1. zircon-type hafnium silicate, F substitutional on O adjacent to a F substitutional on O, charge +1, spin 1/2, about C2 symmetry, nucleus: Hf with 8 O at 2.11 to 2.31 Å, 5.52 Å from the atom with the most spin, mean of 2 alike: r2SCAN on HSE06 geometries (remark: this charge is never the stable one) Voronoi spin population of the atom 0.001 electrons
2. aluminum nitride, Ge substitutional on Al adjacent to a Hf substitutional on Al, charge -1, spin 1/2, about Cs symmetry, nucleus: Al with 4 N at 1.86 to 1.90 Å, 3.33 Å from the atom with the most spin, mean of 2 alike: r2SCAN on HSE06 geometries Voronoi spin population of the atom 0.008 electrons